First-principles data

## amorphous InGaZnO4, Ga atom (bonded to 4 O; to 6 O without the defect; 2.34 Å from the defect) at an O vacancy (charge +2; the missing O was bonded to 3 In and 1 Ga; nearest metals In at 2.1 Å, Ga at 2.3 Å, In at 2.5 Å, In at 3.0 Å and Ga at 3.3 Å)
r2SCAN meta-GGA results
remark: not checked against measurements; a learned potential made the glass; includes a lasting rearrangement of the glass; without the cell's charged background, about 0.2 eV higher per unit of positive charge; with the core hole its sign may differ
initial-state Ga 1s core-level binding energy shift relative to the Ga average in the defect-free film: -0.17 eV
initial-state Ga 1s core-level binding energy shift relative to the same atom in the defect-free structure: 0.10 eV

## amorphous 1:2:1 indium-gallium-zinc oxide, Ga atom (bonded to 4 O; 2.86 Å from the defect) at interstitial H (charge -1; as a hydroxyl; nearest metals Ga at 2.3 Å, In at 2.5 Å, Ga at 2.6 Å, In at 2.8 Å and Ga at 2.9 Å)
r2SCAN meta-GGA results
remark: not checked against measurements; a learned potential made the glass; it may ionize in a larger cell; metals trap two of the electrons, and in HSE06 such forms are almost never as stable as charge +1; includes a lasting rearrangement of the glass; without the cell's charged background, about 0.2 eV higher per unit of positive charge; with the core hole its sign may differ
initial-state Ga 1s core-level binding energy shift relative to the Ga average in the defect-free film: -0.16 eV
initial-state Ga 1s core-level binding energy shift relative to the same atom in the defect-free structure: -0.14 eV

## amorphous 1:1:2 indium-gallium-zinc oxide, Ga atom (neighbours O at 1.78, 1.87, 1.87 and 1.90 Å; nearest metal Ga at 2.81 Å), no defects, quench #1
r2SCAN meta-GGA results
remark: not checked against measurements; a learned potential made the glass
initial-state Ga 1s core-level binding energy shift relative to the Ga average in the defect-free film: -0.01 eV

## non-crystalline Ga-Zn oxide of metal composition Ga:Zn = 1:5, Ga atom (bonded to 4 O; 3.45 Å from the defect) at an O vacancy holding two H (charge 0; as two H on metals; the missing O was bonded to 4 Zn; nearest metals Zn at 1.7 Å, Zn at 1.8 Å, Zn at 2.8 Å, Zn at 2.9 Å and Zn at 3.7 Å)
r2SCAN meta-GGA results
remark: not checked against measurements; a learned potential made the glass; with the core hole its sign may differ
initial-state Ga 1s core-level binding energy shift relative to the Ga average in the defect-free film: 0.28 eV
initial-state Ga 1s core-level binding energy shift relative to the same atom in the defect-free structure: 0.03 eV

## amorphous 2:3:1 indium-gallium-zinc oxide, Ga atom (bonded to 5 O; 3.05 Å from the defect) at interstitial H (charge +1; as a hydroxyl; nearest metals Ga at 2.4 Å, Ga at 2.7 Å, In at 2.7 Å, Zn at 2.8 Å and Ga at 2.9 Å)
r2SCAN meta-GGA results
remark: not checked against measurements; a learned potential made the glass; without the cell's charged background, about 0.2 eV higher per unit of positive charge; with the core hole its sign may differ
initial-state Ga 1s core-level binding energy shift relative to the Ga average in the defect-free film: 0.04 eV
initial-state Ga 1s core-level binding energy shift relative to the same atom in the defect-free structure: 0.10 eV

## amorphous In-Ga-Zn oxide (In:Ga:Zn = 2:1:2), Ga atom (bonded to 4 O; 2.29 Å from the defect) at interstitial H (charge +1; as a hydroxyl; nearest metals Ga at 2.3 Å, Ga at 2.5 Å, Zn at 2.7 Å, Ga at 3.3 Å and In at 3.3 Å)
r2SCAN meta-GGA results
remark: not checked against measurements; a learned potential made the glass; includes a lasting rearrangement of the glass; without the cell's charged background, about 0.2 eV higher per unit of positive charge; with the core hole its sign may differ
initial-state Ga 1s core-level binding energy shift relative to the Ga average in the defect-free film: -0.08 eV
initial-state Ga 1s core-level binding energy shift relative to the same atom in the defect-free structure: 0.22 eV

## non-crystalline Ga-Zn oxide of metal composition Ga:Zn = 5:1, Ga atom (bonded to 5 O; 3.90 Å from the defect) at an O vacancy (charge 0; the missing O was bonded to 2 Ga and 2 Zn; nearest metals Ga at 1.5 Å, Ga at 1.7 Å, Zn at 2.5 Å, Zn at 2.6 Å and Ga at 3.3 Å)
r2SCAN meta-GGA results
remark: not checked against measurements; a learned potential made the glass; with the core hole its sign may differ
initial-state Ga 1s core-level binding energy shift relative to the Ga average in the defect-free film: -0.19 eV
initial-state Ga 1s core-level binding energy shift relative to the same atom in the defect-free structure: 0.04 eV

## amorphous 10:1:1 indium-gallium-zinc oxide, Ga atom (neighbours O at 1.85, 1.87, 1.88, 2.01 and 2.09 Å; nearest metal In at 3.21 Å), no defects, quench #4
r2SCAN meta-GGA results
remark: not checked against measurements; a learned potential made the glass
initial-state Ga 1s core-level binding energy shift relative to the Ga average in the defect-free film: 0.05 eV

## amorphous 1:3:2 indium-gallium-zinc oxide, Ga atom (bonded to 5 O; to 4 O without the defect; 2.78 Å from the defect) at an O vacancy (charge +2; the missing O was bonded to 1 In, 1 Ga and 1 Zn; nearest metals Zn at 2.4 Å, In at 2.5 Å, Ga at 2.8 Å, Zn at 3.1 Å and Zn at 3.3 Å)
r2SCAN meta-GGA results
remark: not checked against measurements; a learned potential made the glass; without the cell's charged background, about 0.2 eV higher per unit of positive charge; with the core hole its sign may differ
initial-state Ga 1s core-level binding energy shift relative to the Ga average in the defect-free film: 0.50 eV
initial-state Ga 1s core-level binding energy shift relative to the same atom in the defect-free structure: 0.31 eV

## non-crystalline In-Ga oxide of metal composition In:Ga = 1:1, Ga atom (bonded to 5 O; 2.42 Å from the defect) at interstitial H (charge +1; as a hydroxyl; nearest metals Ga at 2.4 Å, In at 2.6 Å, In at 2.6 Å, In at 2.9 Å and In at 3.2 Å)
r2SCAN meta-GGA results
remark: not checked against measurements; a learned potential made the glass; without the cell's charged background, about 0.2 eV higher per unit of positive charge; with the core hole its sign may differ
initial-state Ga 1s core-level binding energy shift relative to the Ga average in the defect-free film: 0.06 eV
initial-state Ga 1s core-level binding energy shift relative to the same atom in the defect-free structure: 0.37 eV

## amorphous 4:2:3 indium-gallium-zinc oxide, Ga atom (bonded to 4 O; 3.82 Å from the defect) at interstitial H (charge -1; as H on metal; nearest metals In at 1.9 Å, In at 1.9 Å, Ga at 2.8 Å, Ga at 2.9 Å and In at 3.2 Å)
r2SCAN meta-GGA results
remark: not checked against measurements; a learned potential made the glass; usually not the lowest form at this charge; without the cell's charged background, about 0.2 eV higher per unit of positive charge; with the core hole its sign may differ
initial-state Ga 1s core-level binding energy shift relative to the Ga average in the defect-free film: 0.09 eV
initial-state Ga 1s core-level binding energy shift relative to the same atom in the defect-free structure: -0.03 eV

## amorphous 3:1:2 indium-gallium-zinc oxide, Ga atom (bonded to 4 O; 3.76 Å from the defect) at an O vacancy (charge 0; the missing O was bonded to 2 In and 1 Ga; nearest metals Ga at 1.5 Å, In at 1.8 Å, In at 2.5 Å, Ga at 3.4 Å and Zn at 3.5 Å)
r2SCAN meta-GGA results
remark: not checked against measurements; a learned potential made the glass; with the core hole its sign may differ
initial-state Ga 1s core-level binding energy shift relative to the Ga average in the defect-free film: -0.07 eV
initial-state Ga 1s core-level binding energy shift relative to the same atom in the defect-free structure: -0.24 eV